DFT results

1. MgBe₂WN₄ in I-42m, tetragonal: r2SCAN+rVV10 ρ 5.77 g/cm^3, energy above the convex hull of competing phases 144 meV atom⁻¹, cohesive energy of the solid 5.60 eV/atom
2. FeNi₂Ge₃ in Pnma, orthorhombic: r²SCAN highest magnetic moment on any atom 1.91 μB, magnetisation μ0M 0.00 T, magnitude of the spin polarisation of the Fermi-level density of states 0.00 %, energy change from FM to the most stable non-FM ordering -62 meV per magnetic atom
3. V₄MnFe₂ in C2/m, monoclinic: r²SCAN magnetization M 0.00 μB per atom
4. SrCuIn₅ in Cmmm, orthorhombic: r²SCAN ρ 6.72 g/cm^3, energy above the convex hull of competing phases 3 meV atom⁻¹, cohesive energy of the solid 2.84 eV/atom, electronic density of states at the Fermi level N(EF) 0.26 per eV per atom
5. ordered AlTe₀.₅S₂.₅ in P-1, triclinic: r2SCAN+rVV10 volume 23.8 Å^3/atom
6. CoInIrS₄ in C2/m, monoclinic: r2SCAN+rVV10 volume 17.8 Å^3/atom
7. KNiAl₂(PO₄)₃·2H₂O in C2/c, monoclinic: r2SCAN+U bulk modulus B0 85 GPa
8. rhombohedral AgBiSe2 in R-3m: r2SCAN+rVV10 shear modulus 22 GPa, modulus of elasticity in tension 60 GPa
9. MgSc₂O₄ in P-1, triclinic: r2SCAN+U magnetization M 0.00 μB per atom
10. AgAu2BiO in P1: r2SCAN+rVV10 ρ 13.01 g/cm^3, energy above the convex hull of competing phases 62 meV atom⁻¹, cohesive energy of the solid 3.66 eV/atom, electronic density of states at the Fermi level N(EF) 0.21 per eV per atom
11. Ba₂Sr₄V₃W₃O₁₈ in R-3, rhombohedral: r2SCANh calculated E_gap 1.09 eV
12. Rb₃AsTeS₃ in Pnma, orthorhombic, (101) face: r²SCAN surface energy 0.22 J m⁻²